compound & case & theory & remark & shear soliton width (Frenkel-Kontorova model) [nm] \\
\hline
a bilayer of WSSe (Se-W-S from the bottom) on WSSe (S-W-Se from the bottom) sliding from AbA BcB to AbA CaC stacking & at +2% biaxial strain, sites lettered from the bottom, anions in capitals & rev-vdW-DF2 & the same calculation in r2SCAN+rVV10 missed its lab check; sensitive to the choice of valence shells & 3.99 \\